DFT results

Fe5NiRe (space group R3m, no. 160) was studied in MACE-MPA-0 (machine-learned potential), where its lowest optical phonon at the zone centre (negative if imaginary) equals 27.26 cm⁻¹.